Calculations on an H atom (neighbours In at 1.91 Å (which has 6 O), In at 1.98 Å (5 O); nearest O at 2.51 and 2.57 Å) at interstitial H (charge -1; as H on metal; nearest metals In at 1.9 Å, In at 2.0 Å, In at 2.8 Å, In at 3.3 Å and In at 3.6 Å) in amorphous-phase In2O3 with HSE06 on r2SCAN geometries (remark: such values missed their lab check, which had only other elements; a learned potential made the glass; usually not the lowest form at this charge) yield a ²H quadrupole coupling constant C_Q of 0.038 MHz and a quadrupolar asymmetry parameter ηQ of 0.63.
With r2SCAN, we obtain for an H atom (neighbours Ga at 1.53 Å (which has 3 O); nearest O at 2.64 and 2.75 Å) at an O vacancy holding two H (charge +2; as one H on metal and a hydroxyl; the missing O was bonded to 3 Ga; nearest metals Ga at 1.6 Å, Ga at 2.6 Å, Ga at 3.0 Å, Ga at 3.3 Å and Ga at 3.3 Å) in non-crystalline Ga-Zn oxide of metal composition Ga:Zn = 5:1 (remark: such values missed their lab check, which had only other elements; a learned potential made the glass) a ²H quadrupole coupling constant C_Q of 0.083 MHz and a quadrupolar asymmetry parameter ηQ of 0.05.